| Compound | Symmetry | Theory | Electron effective mass m* [m0] |
|---|---|---|---|
| Zn3PbCd6S2Te8 | P1 | DFT-PBEsol | 0.13 |